First-principles data

Compound, System, Functional, Remark, Result
surface step CH₂C(O)O* + O* → CHC(O)O* + OH* on the (111) face of platinum, -, rev-vdW-DF2, this method missed its lab check, activation barrier from the separately adsorbed reactants 1.29 eV
the reaction Co(acac)2* + H* → Co(acac)* + Hacac* on Co/Si-terminated CoSi2(110), "Hacac: acetylacetone (enol), acac: acetylacetonate", rev-vdW-DF2, "this method missed its lab check; a lower path, on which other bonds change too, may exist; only an estimate, as no saddle converged", activation barrier from the separately adsorbed reactants 2.12 eV
reaction Rh(MeCp)(chd)* + H* → Rh(chd)* + MeCpH* on Rh(100), "MeCpH: 1-methylcyclopentadiene, chd: 1,3-cyclohexadiene", RPBE//rev-vdW-DF2, "an adsorbed state has a lower form, perhaps behind a barrier; the path may rise further; only an estimate, as no saddle converged", activation barrier from the separately adsorbed reactants 0.27 eV
reaction MoOCl₄* + Si* → MoOCl₃* + SiCl* on Mo(321) precovered with 5.4 Si per nm², 1.11 nm² cell, RPBE//rev-vdW-DF2, "it may split as it lands; a lower minimum lies just before the saddle; only an estimate, as no saddle converged", activation barrier from the separately adsorbed reactants 0.02 eV
reaction MoBr* + H* → Mo* + HBr* on Mo/Si-terminated tetragonal MoSi2(110), -, optB88-vdW//rev-vdW-DF2, "the same calculation in rev-vdW-DF2 missed its lab check; a lower path, on which other bonds change too, may exist", activation barrier from the separately adsorbed reactants 2.14 eV
reaction CuCl* + Al* → AlCl* + Cu* on Al/Cu-terminated θ-CuAl2(101), -, rev-vdW-DF2, this method missed its lab check, activation barrier from the separately adsorbed reactants 0.40 eV
the reaction NbCl5* + H* → NbCl4* + HCl* on Si-terminated NbSi2(10-12) precovered with 9.8 H per nm², 1.53 nm² cell, rev-vdW-DF2, "this method missed its lab check on clean surfaces' barriers; the surface itself rearranges; the layer rearranges into a higher form than its reference, and a lower one may exist", "activation barrier from the separately adsorbed reactants 1.69 eV; energy of the transition state less that on the clean surface, both relative to the gas 0.88 eV"
Al(CH₃)₃Cl_ads + NiCl_ads → Al(CH₃)₂Cl_ads + Ni(CH₃)Cl_ads over Ni(111), -, r2SCAN+rVV10//rev-vdW-DF2, "the same calculation in rev-vdW-DF2 missed its lab check; a bond is so stretched that an adsorbate may be little more than its pieces; the path may rise further; the path may not begin at the reactant's pose; only an estimate, as no saddle converged; the top lies below the separated reactants or products", activation barrier from the separately adsorbed reactants -0.01 eV
the reaction Al(CH3CH(CH2)CH3)2* + ZrI4* → Al(CH3CH(CH2)CH3)2I* + ZrI3* on Al-terminated D023-ZrAl3(110), -, optB88-vdW//rev-vdW-DF2, "the same calculation in rev-vdW-DF2 missed its lab check; close to its periodic image, so may depend on the cell's size", activation barrier from the separately adsorbed reactants 0.52 eV
reaction Al(CH3CH(CH2)CH3)* + H* → Al* + CH3CH(CH3)CH3* on Al/Cu-terminated η2-CuAl(001) (axes b < c < a), -, optB88-vdW//rev-vdW-DF2, the same calculation in rev-vdW-DF2 missed its lab check; a lower minimum lies just before the saddle, activation barrier from the separately adsorbed reactants 1.40 eV
reaction Ni(Me-amd)* + H* → Ni* + HMe-amd* on Ni/Si-terminated NiSi(010) (axes b < a < c), "HMe-amd: N,N'-dimethylacetamidine, Me-amd: N,N'-dimethylacetamidinate", RPBE//rev-vdW-DF2, "the saddle is only one stage's, and another may be higher; DFT didn't follow the whole path", activation barrier from the separately adsorbed reactants 1.10 eV
reaction of adsorbed hfac with adsorbed H₂O to give adsorbed Hhfac and adsorbed OH on Ir(100), "Hhfac: hexafluoroacetylacetone (enol), hfac: hexafluoroacetylacetonate", optB88-vdW//rev-vdW-DF2, the same calculation in rev-vdW-DF2 missed its lab check; a lower minimum lies just before the saddle, activation barrier from the separately adsorbed reactants 0.14 eV
the reaction Ru(acac)3* + O* → Ru(acac)2* + CH3C(O)2CHC(CH3)O* on Ru(10-15) precovered with 5.9 O per nm², "1.69 nm² cell, acac: acetylacetonate", RPBE//rev-vdW-DF2, "the layer rearranges into a higher form than its reference, and a lower one may exist; the search may have missed a lower arrangement of the layer; the barrier may be too low, as DFT didn't follow the whole path; DFT didn't follow the whole path", activation barrier from the separately adsorbed reactants 2.04 eV
reaction Ta(Cp)* + H* → Ta* + CpH* on N-terminated ε-TaN(10-11), -, rev-vdW-DF2, "this method missed its lab check; only an estimate, as no saddle converged", activation barrier from the separately adsorbed reactants 4.23 eV
the reaction NiCl2* + H* → NiCl* + HCl* on Ni-terminated δ-Ni2Si(100) (axes b < a < c) precovered with 11.5 H per nm², 1.05 nm² cell, RPBE//rev-vdW-DF2, "the layer rearranges into a higher form than its reference, and a lower one may exist; the path's real top is probably higher; only an estimate, as no saddle converged", "activation barrier from the separately adsorbed reactants 0.54 eV; energy of the transition state less that on the clean surface, both relative to the gas 1.25 eV"
the reaction H2* + I* → HI* + H* on Al/Sc-terminated Al3Sc(111) precovered with 6.0 I per nm², 1.16 nm² cell, r2SCAN+rVV10//rev-vdW-DF2, "the same calculation in rev-vdW-DF2 missed its lab check on clean surfaces' barriers; the barrier may be too high, as the path starts above the reactants' lowest state", activation barrier from the separately adsorbed reactants 1.09 eV; reverse activation barrier from the separately adsorbed products 0.43 eV
WO₂Cl₂_ads + Si(CH₃)₃_ads → WO₂Cl_ads + SiCl(CH₃)₃_ads over W(110), -, optB88-vdW//rev-vdW-DF2, the same calculation in rev-vdW-DF2 missed its lab check; a pose with a barely broken bond is lower; an earlier saddle may be higher, activation barrier from the separately adsorbed reactants 1.58 eV
conversion of the adsorbates Al(CH₃CH(CH₂)CH₃)3F and IrF₅ into the adsorbates Al(CH₃CH(CH₂)CH₃)2F and Ir(CH₃CH(CH₂)CH₃)F₅ on IrAl(110) terminated by a mixed Al–Ir layer, -, rev-vdW-DF2, "this method missed its lab check; a bond is so stretched that an adsorbate may be little more than its pieces; the barrier may be far too high, as the path may not begin at the reactant's lowest pose; the path may not begin at the reactant's pose; only an estimate, as no saddle converged", activation barrier from the separately adsorbed reactants 1.04 eV
surface step dmap* + H₂O₂* → Hdmap* + OOH* over the (111) facet of Cu, "Hdmap: 1-dimethylamino-2-propanol, dmap: 1-dimethylamino-2-propoxide", optB88-vdW//rev-vdW-DF2, the same calculation in rev-vdW-DF2 missed its lab check; the top lies below the separated reactants or products, activation barrier from the separately adsorbed reactants 0.10 eV
reaction TiBr₄* + SiCl₃* → TiBr₃* + SiBrCl₃* on Si/Ti-terminated C54-TiSi₂(131) (axes a < b < c), -, rev-vdW-DF2, this method missed its lab check; further bonds break past the saddle; the top lies below the separated reactants or products, activation barrier from the separately adsorbed reactants 0.42 eV
Al(CH₃)₃Cl* + NiCl* -> Al(CH₃)₂Cl* + Ni(CH₃)Cl* on Al-terminated NiAl (100), -, RPBE//rev-vdW-DF2, "a bond is so stretched that an adsorbate may be little more than its pieces; the saddle has no imaginary mode on a rigid slab; close to its periodic image, so may depend on the cell's size", activation barrier from the separately adsorbed reactants 0.84 eV
reaction H2* + Cl* → HCl* + H* on Si-terminated Mo3Si(110) precovered with 8.9 Cl per nm², 1.35 nm² cell, optB88-vdW//rev-vdW-DF2, "the same calculation in rev-vdW-DF2 missed its lab check on clean surfaces' barriers; the layer rearranges into a higher form than its reference, and a lower one may exist; the barrier may be too low, as DFT didn't follow the whole path", activation barrier from the separately adsorbed reactants 0.91 eV; reverse activation barrier from the separately adsorbed products 1.37 eV
RuF* + H* → Ru* + HF* over the Al/Ru-terminated RuAl (110) surface, -, optB88-vdW//rev-vdW-DF2, "the same calculation in rev-vdW-DF2 missed its lab check; the saddle is only one stage's, and another may be higher; DFT didn't follow the whole path", activation barrier from the separately adsorbed reactants 1.68 eV
"Langmuir–Hinshelwood step Si₂H₆* + F* → SiH₃SiH₂* + HF* on F-precovered (15.7 F per nm²), Si-terminated TaSi₂(10-12)", 1.53 nm² cell, RPBE//rev-vdW-DF2, "the surface itself rearranges; the layer rearranges into a lower form than its reference; it may split as it lands; the layer rearranges into a higher form than its reference, and a lower one may exist; the layer has a lower arrangement that the search missed; the search may have missed a lower arrangement of the layer; may include a further rebuilding of the surface", activation barrier from the separately adsorbed reactants 3.16 eV
reaction HfCpNCl* + H* → HfCpN* + HCl* on Hf/N-terminated HfN(100), -, optB88-vdW//rev-vdW-DF2, "the same calculation in rev-vdW-DF2 missed its lab check; only an estimate, as no saddle converged; a reactant or product has no intact minimum", activation barrier from the separately adsorbed reactants 3.71 eV
reaction Ti(CH3CH(CH3)O)* + H* → Ti* + CH3CH(CH3)OH* on Si/Ti-terminated Ti5Si3(0001), -, optB88-vdW//rev-vdW-DF2, "the same calculation in rev-vdW-DF2 missed its lab check; the program warned about an electronic state; the saddle is only one stage's, and another may be higher; DFT didn't follow the whole path", activation barrier from the separately adsorbed reactants 2.59 eV
the reaction Sc(MeCp)3* + H* → Sc(MeCp)2* + MeCpH* on Sc/Si-terminated ScSi(010) (axes c < a < b), MeCpH: 1-methylcyclopentadiene, r2SCAN+rVV10//rev-vdW-DF2, "the same calculation in rev-vdW-DF2 missed its lab check; an adsorbed state has a lower form, perhaps behind a barrier; the saddle is only one stage's, and another may be higher; DFT didn't follow the whole path", activation barrier from the separately adsorbed reactants 1.24 eV